Simulation summary

Within r2SCAN+rVV10, a (10-14)-oriented KSrBr3 surface [R-3] is found to have a specific surface energy of 0.24 J/m2.
Within r2SCAN+rVV10, CaHgSn2As4 [I-4] is found to have an average volume per atom of 29.8 Å³ per atom.
Within r2SCAN, Sc7Tl3 [Cmmm] (remark: the magnetic order is undecided) is found to have a largest atomic magnetic moment of 0.56 Bohr magnetons, a volume magnetization μ0M of 0.00 T, an absolute value of the spin polarization at EF of 0.00 % and an energetic preference for ferromagnetism over the lowest-lying alternative ordering of -10 meV per magnetic atom.
Within HSE06, BaSc2O4 [C2/c] is found to have a calculated band-gap energy of 5.60 eV.